At the r2SCAN meta-GGA level, W substituting for Ta in trigonal TaNbSi₃C₅ (P3m1) (1 out of 4) shows an average DOS within approximately ±0.4 eV of the Fermi level of 0.321 states/eV per atom.

According to mTASK, the (100) surface plane of orthorhombic Ca₂ZrO₄ (Pbam) (14.2 Å thick film) has an EA of 0.64 eV.

According to r2SCAN+SOC, Mg substituting for Sr in BaSrPtZn (R3m) (1 in 7) has an average DOS within approximately ±0.4 eV of the Fermi level of 0.681 states/eV per atom.

According to PET-MAD-S 1.6 (machine-learned potential), CsCaHClF (Pmmm) has a cell volume per atom of 24.1 A^3/atom.

According to GGA-PBEsol, orthorhombic Hf₂IrSi₂ (Immm) has an average DOS within approximately ±0.2 eV of the Fermi level of 0.530 states/eV per atom, a shear modulus (VRH average) of 108.6 GPa, an aggregate Young's modulus Y (VRH) of 275.2 GPa, a Poisson's ratio (Hill) of 0.267, a v_L (polycrystal) of 5.218 km s⁻¹ and a transverse sound velocity v_t of the polycrystalline aggregate of 2.943 km s⁻¹.

According to PET-OMat-S+D3(BJ) (machine-learned potential), a neutral Hg vacancy defect (site 2 of 3) in monoclinic HgZnSSe (Cm) (48-atom supercell, elemental reference states) has an E_f of 1.03 eV.

At the HSE06 hybrid DFT level, Sc substituting for Sr in orthorhombic SrCu₂O₃ (Cmmm) (1 out of 9) shows an average DOS within approximately ±0.4 eV of the Fermi level of 0.255 states/eV per atom.

At the HSEsol+SOC level, the (11-20) surface of Sc2PBi (P63/mmc) (7.6 Å film) shows a computed band gap of 0.00 eV.

At the PET-MAD-S 1.6 (machine-learned potential) level, the (101) surface plane of tetragonal Ta₂VMo₃ (P4/mmm) (6.0 Å thick film) shows an E_surf of 3.24 J m⁻².

According to GGA-PBEsol, a slab model of the (010) surface of Rh₃CuZn₂ (around 13 Å thick, {110} surface in the parent cubic setting, substitutional Au on the outermost Cu sites) has an average DOS within approximately ±0.2 eV of the Fermi level of 1.232 states/eV per atom.

At the AM05 level, Si substituting for As in tetragonal H₆AsNO₄ (I4̄2d) (1 out of 4) (remark: doubtful: the cell's symmetry or starting geometry may have kept it from a lower structure) shows a largest local magnetic moment (spin contribution) of 0.223 μ_B.

According to r2SCAN meta-GGA, the (010) surface plane of orthorhombic AgSn₂Se₃ (Immm) (5.7 Å thick film) has a ⟨d_NN⟩ of 2.733 Å, a distance between the top and bottom atomic planes of the slab of 3.676 Å and a minimum interatomic distance of 2.687 Å.

According to GGA-PBEsol, the (101) surface of Hf4NiSn (P4/mcc) (6.3 Å film) has an electron work function of 3.84 eV.

At the EV93 level, hexagonal Zr₂BiAs (P6₃/mmc) shows an average DOS within approximately ±0.4 eV of the Fermi level of 0.350 states/eV per atom.

According to GGA-PBEsol, tetragonal AgFeRh₄AlGa (I4̄m2) has a ΔH_f of -0.39 eV/atom.

According to N12, the (110) surface plane of inverse Heusler Mn₂CoGa (F4̄3m) (6.0 Å thick film) (remark: doubtful) has an electron work function of 4.37 eV.

According to HSE06 hybrid DFT, the (110) surface of Ni7Cu3 (C2/m) (10.1 Å film) (remark: doubtful) has an electron work function of 4.18 eV.

At the HSE06 hybrid DFT level, the (010) surface plane of orthorhombic In₂Al₃P₃As₂ (Imm2) (8.1 Å thick film) shows a VBM depth below vacuum of 5.57 eV.

At the WC level, orthorhombic Y₂NiP (Amm2) shows a cell volume per atom of 19.6 A^3/atom.

At the r2SCAN+D3(BJ)-ATM level, a two-dimensional (2D) nanosheet of monoclinic SbSeCl (C2/m) (2-layer slab) shows a VBM depth below vacuum of 6.14 eV.

At the PET-OMat-S (machine-learned potential) level, Pb substituting for vanadium in L12 VPd₃ (1 out of 8) (remark: not the ground state) shows a substitutional energy of 0.06 eV.

According to mBEEF, the (101) surface plane of tetragonal ScTi₂Ru₃ (P4/mmm) (11.7 Å thick film) has an average DOS within approximately ±0.2 eV of the Fermi level of 0.409 states/eV per atom.

According to GGA-PBEsol, a neutral C interstitial defect in tetragonal TaNi (P4/mmm) (32-atom host supercell) has an average DOS within approximately ±0.4 eV of the Fermi level of 0.871 states/eV per atom.

According to r2SCAN meta-GGA, Cd substituting for In in SrAu2In (R-3m) (1 in 8) has an a-axis length of 4.760 Å, a cell length c of 15.48 Å, an average distance from the dopant site to its 6 nearest neighbors of 2.826 Å and a relative change in mean atomic volume of -0.266 %.